## FeSi2 (space group Cmce), Cd substituting for Si (site 2 of 2), 6.25% Cd
TASK results
cell spin magnetic moment: 1.953 Bohr magnetons
largest on-site spin moment: 1.699 Bohr magnetons

## RaI4 (space group P-1), S substituting for I (site 2 of 4), 1 in 24
r2SCAN+D3(BJ)-ATM results
cell spin magnetic moment: 1 Bohr magnetons
largest on-site spin moment: 0.315 Bohr magnetons

## LaAlTa2O8 (space group Cm, #8), neutral native aluminum interstitial (Al_i), supercell size: 24 atoms
optB86b-vdW results
cell spin magnetic moment: 0.980 Bohr magnetons
largest on-site spin moment: 0.288 Bohr magnetons

## CsH2I (space group Pmmn, #59), sulfur at the iodine position (S_I), site fraction 1/8
PBEsol results
cell spin magnetic moment: 1 Bohr magnetons
largest on-site spin moment: 0.426 Bohr magnetons